First-principles data

[r²SCAN] Hf3FeB7 [Cmcm]: magnetic moment = 0.0 μ_B/atom
[r²SCAN] barium rhodium niobium oxide Ba4Rh3NbO12 [R-3m]: magnetic moment = 0.0 μ_B/atom
[r²SCAN+U] ZnCrAs2O7 [P2_1/c]: magnetic moment = 0.0 μ_B/atom
[r²SCAN+U+rVV10] ScCrBr6 [P-31c]: magnetic moment = 0.0 μ_B/atom
[r²SCAN] strontium yttrium platinum oxide Sr2YPtO6 [P2_1/c]: magnetic moment = 0.1 μ_B/atom
[r²SCAN] potassium lead plutonium oxide K4PbPu3O12 [Im-3m]: magnetic moment = 0.3 μ_B/atom
[r²SCAN+U] copper titanium fluoride Cu2TiF8 [C2/m]: magnetic moment = 0.0 μ_B/atom
[r²SCAN] Cr-Ru-Ga compound CrRu4Ga3 [I4/mmm]: magnetic moment = 0.2 μ_B/atom